Simulation summary

Task: estimate the r2SCAN+rVV10 result for SrPuO2I (P21/m).
Answer: electron mass parallel to the b-axis 39 mₑ

Q: What does r2SCAN+rVV10 give for C3H7NO2 (Pna21)?
A: The electron mass parallel to the b-axis is 4.0 mₑ, the effective electron mass in the c direction is 5.4 mₑ and the m_e*[100] is 46 mₑ.